Calculated properties

formula & space group & case & theory & remark & result \\
\hline
a-InGaZnO$_{4}$ & - & one Kr atom, at the bottleneck of one simulation cell, centered 1.64 Å from the nearest atom of the unperturbed glass, shortest guest–host contact Kr···Zn 2.60 Å & PBE0-D3(BJ) on r²SCAN+rVV10 geometries & not checked against measurements; a learned potential made the glass; bonds of the glass change; the gas only turns or shifts at the saddle; one of the path's saddles is unconfirmed, so the barrier may be too low; a lower path may be missing & percolation barrier for permeation through the glass, measured from the free gas 4.87 eV; diffusion barrier (highest point on the lowest-barrier path through the glass, relative to the lowest-energy site) 3.79 eV \\
gaseous WO(NMe2) & - & name: (dimethylamido)oxotungsten & G0W0@ωB97X-D3(BJ)//ωB97X-D3(BJ) & not checked against measurements & vertical ionization energy from occupied level 19 (counted from the HOMO, degenerate levels as one) 27.2 eV; vertical ionization energy from occupied level 20 (counted from the HOMO, degenerate levels as one) 28.2 eV \\
BN & P63/mmc & layered hexagonal structure, in tension along [10-10], other stresses relaxed & r²SCAN+rVV10 & - & gap between the layers (at 0% tensile strain) 3.263 Å; gap between the layers (at 1% tensile strain) 3.262 Å; gap between the layers (at 2.5% tensile strain) 3.261 Å; gap between the layers (at 5% tensile strain) 3.257 Å; gap between the layers (at 7.5% tensile strain) 3.248 Å; gap between the layers (at 10% tensile strain) 3.243 Å \\
HfSiO4 & I41/amd & F on O's site next to Ti on Hf's site, charge 0, spin 1/2, about Cs symmetry, nucleus: Si with 4 O at 1.62 to 1.63 Å, 3.45 Å from the atom with the most spin & DD-PBE0 on HSE06 geometries & - & atomic spin population (Voronoi partitioning) 0.001 electrons \\
amorphous HfO$_{2}$ on an amorphous InGa$_{3}$Zn$_{2}$O$_{8}$ substrate & - & Hf atom (bonded to 5 O at 2.04 to 2.40 Å and 1 N at 2.04 Å; bonded to the added N; 2.4 Å into the amorphous HfO2 from the interface) at an O vacancy with added N (charge -1; 1.0 Å into the amorphous HfO2 from the interface) in a stack & HSE06 ΔSCF & atoms' shifts narrowly missed their lab check; one small model of the interface; the frozen core made Hf's shifts 21% too large in test molecules & hafnium 4f binding energy minus its average over the interior of the amorphous HfO$_{2}$ lacking the defect -0.66 eV \\
low-cristobalite SiO$_{2}$(101) carrying 4.9 single (Q³) SiOH groups per 100 Å² & - & reaction O-Ta(NMe2)4* + N2H4 → O-Ta(NMe2)3(NHNH2)* + HNMe2 (co-reactant's ligand exchange; following O-H* + Ta(NMe2)5 → O-Ta(NMe2)4* + HNMe2; the grafted Ta is bonded to one O of the surface), cell area 1.63 nm² & r²SCAN+rVV10 & - & slab HOMO energy vs. vacuum before reaction -5.08 eV; slab LUMO energy relative to vacuum before the reaction step -1.26 eV; highest occupied level of the slab relative to the vacuum level after the reaction and removal of any gaseous product -5.21 eV; vacuum-aligned lowest empty level of the slab after reaction and purge of any gaseous product -1.34 eV \\
amorphous ternary oxide containing indium and zinc in a mole ratio of 2 to 1 & - & O atom (of a hydroxyl; neighbours In at 2.17 Å (which has 6 O), In at 2.20 Å (6 O); H at 0.972 Å; 0.97 Å from the defect) at interstitial H (charge -1; as a hydroxyl; nearest metals In at 2.4 Å, In at 2.6 Å, Zn at 2.7 Å, Zn at 2.7 Å and In at 2.8 Å) & DFT-r2SCAN & such values missed their lab check; a learned potential made the glass; it may ionize in a larger cell; metals trap two of the electrons, and in HSE06 such forms are almost never as stable as charge +1 & ¹⁷O C_Q -5.53 MHz; asymmetry η$_{Q}$ of the quadrupole coupling tensor 0.55 \\
HCOOH on C$_{6}$H$_{6}$-precovered Mo(110) (1.7 C$_{6}$H$_{6}$/nm²) & - & supercell area of 1.75 nm² & r²SCAN+rVV10//rev-vdW-DF2 & the same calculation in rev-vdW-DF2 missed its lab check on clean surfaces & adsorption energy (negative values indicate binding) -1.92 eV \\